Phosphorus trapped by the aluminum vacancy in Cu-Al compound CuAl2 (I4/mcm) (P next to 2 Cu and 4 Al) was studied in r2SCAN+rVV10 on rescaled r2SCAN geometries (remark: not checked against measurements), where its binding energy Eb between the vacancy and the P interstitial (zero-point vibrations omitted, positive if binding is favourable) equals 1.97 eV and its P–vacancy binding energy (relative to interstitial P, positive for attraction, with r2SCAN ZPE correction) equals 1.99 eV.
Within RPBE on rescaled r2SCAN geometries, phosphorus trapped by the silicon vacancy in nickel silicide (NiSi) (Pnma) (P next to 6 Ni and 2 Si) (remark: not checked against measurements) is found to have a binding energy Eb between the vacancy and the P interstitial (zero-point vibrations omitted, positive if binding is favourable) of 3.83 eV and a P–vacancy binding energy (relative to interstitial P, positive for attraction, with r2SCAN ZPE correction) of 3.84 eV.